First-principles data

[HSE06+D3(BJ)] trigonal IrLi2I6 (P-31m, no. 162): ΔEf = -1.0 eV/atom